Calculated properties

At the DFT (r2SCAN) level, HoRuB2 (space group Pnma, No. 62) shows a formation enthalpy of -0.69 eV per atom.
According to DFT (r2SCAN), Pt4Cu3Ge (space group Im-3m, No. 229) has a formation enthalpy of -0.22 eV per atom.
When GeTe (R3m) is measured, the formation enthalpy is -33.5 kJ/mol. According to r2SCAN+rVV10, GeTe (space group R-3m, No. 166) has a formation enthalpy of -0.07 eV per atom.
According to hybrid DFT (HSE06), SrCaZnP2 (space group Cmc2_1, No. 36) has a formation enthalpy of -1.03 eV per atom.